rhombohedral RbNa₂NpBr₆ (R3) was studied in HSE06 hybrid DFT, where its calculated bandgap equals 3.8 eV.
RbNa2As (Pmmn) was studied in HSE06 hybrid DFT, where its calculated bandgap equals 0.6 eV.
Within HSE06 hybrid DFT, CaAg2Se2 (P-3m1) is found to have a calculated bandgap of 1.5 eV.
monoclinic PtSnF₆ (C2/m) was studied in HSE06 hybrid DFT, where its calculated bandgap equals 3.5 eV.
Within HSE06 hybrid DFT, RbCuRhCl6 (C2) is found to have a calculated bandgap of 2.4 eV.
RbCaNdCl6 (P-31c) was studied in HSE06 hybrid DFT (remark: 4f levels left out), where its calculated bandgap equals 6.6 eV.
Within r2SCAN+rVV10, cubic Y₄BiSb₃ (Pm3̄m) is found to have a calculated bandgap of 0.0 eV.
Within HSE06 hybrid DFT, C12H36Cl2MoP4 (I-42m) is found to have a calculated bandgap of 2.5 eV.
orthorhombic TbMn₂O₅ (Pbam) was studied in r2SCAN+U (remark: 4f levels left out), where its calculated bandgap equals 1.8 eV. Measurements on it find an optical gap of 1.7 eV (ellipsometry).
Within r2SCAN meta-GGA, tetragonal Y₂ScGa₉ (P4/mmm) is found to have a calculated bandgap of 0.0 eV.
SrGaAlS4 (P4/nbm) was studied in HSE06 hybrid DFT, where its calculated bandgap equals 3.7 eV.
orthorhombic SrNi₃Ir₂ (Cmcm) was studied in HSE06 hybrid DFT, where its calculated bandgap equals 0.0 eV.
tetragonal Rb₂CuCl₄·2H₂O (P4₂/mnm) was studied in HSE06 hybrid DFT, where its calculated bandgap equals 3.4 eV.
Within HSE06 hybrid DFT, orthorhombic Cs₃CuBr₅ (Ibam) is found to have a calculated bandgap of 1.6 eV.
SnNbO4 (Cm) was studied in HSE06 hybrid DFT, where its calculated bandgap equals 1.9 eV.
orthorhombic Sr₃PtSb₂ (Pnma) was studied in HSE06 hybrid DFT, where its calculated bandgap equals 0.4 eV.
orthorhombic CaCuPuS₃ (Cmcm) was studied in HSE06 hybrid DFT, where its calculated bandgap equals 1.6 eV.
orthorhombic MgHg₂Se₃ (Imm2) was studied in HSE06 hybrid DFT, where its calculated bandgap equals 1.0 eV.
Rb2GaVF6 (R-3m) was studied in HSE06 hybrid DFT, where its calculated bandgap equals 3.6 eV.
ZnIrTeO6 (P-31c) was studied in HSE06 hybrid DFT, where its calculated bandgap equals 1.3 eV.
Within r2SCAN meta-GGA, Sc3CuN (Cmcm) is found to have a calculated bandgap of 0.0 eV.
Within HSE06 hybrid DFT, monoclinic Tl₃TmY₂Te₆ (C2/m) (remark: 4f levels left out) is found to have a calculated bandgap of 1.0 eV.
La3BeInS7 (P63) was studied in HSE06 hybrid DFT, where its calculated bandgap equals 2.6 eV.
Within HSE06 hybrid DFT, trigonal CsKCeBr₆ (P3̄1c) is found to have a calculated bandgap of 2.7 eV.